[harmonic transition-state theory on r2SCAN+rVV10//rev-vdW-DF2] the reaction Al(CH3)2* → Al(CH3)* + CH3* on Ru(10-11) (remark: the same calculation in rev-vdW-DF2 missed its lab check on barriers): log10 of the forward rate constant in s⁻¹ (200 °C) = 12.2, log10 of the forward rate constant in s⁻¹ (300 °C) = 12.3, log10 of the forward rate constant in s⁻¹ (400 °C) = 12.3, log10 of the backward rate constant in s⁻¹ (300 °C, per site at unit coverages) = 3.7
[harmonic transition-state theory on rev-vdW-DF2] the reaction CHCCC* → CHC* + C2* on Mo(110) (remark: this method missed its lab check on barriers): log10 of the forward rate constant in s⁻¹ (200 °C) = 7.3, log10 of the forward rate constant in s⁻¹ (300 °C) = 8.3, log10 of the forward rate constant in s⁻¹ (400 °C) = 9.0, log10 of the backward rate constant in s⁻¹ (300 °C, per site at unit coverages) = 0.2